Calculated properties

| crystal | system | theory | remark | Bader charge of Ni [e] | net spin moment [μB] |
|---|---|---|---|---|---|
| an extra Ni atom in borophosphosilicate glass with three B and two P to 14 Si | charge +1, mean over cells' lowest sites | r²SCAN | the glass is a bond-switching model | 0.79 | 1 |